With DD-RSH-CAM, we obtain for substitutional Ag on the Ga site in cubic gallium arsenide (remark: this charge state isn't settled) a distance from the Ag atom to its nearest neighbour, As (charge +1) of 2.50 Å and a displacement of the Ag atom from the lattice site (charge +1) of 0.02 Å.

Calculations on substitutional Ag on the Ga site in ordered Ga0.875Al0.125As (F-43m, no. 216) (ordered alloy, 24g, As×4 at 2.46 Å on average) with hybrid DFT (HSE06) yield a distance from the Ag atom to its nearest neighbour, As (charge 0) of 2.51 Å and a displacement of the Ag atom from the lattice site (charge 0) of 0.02 Å.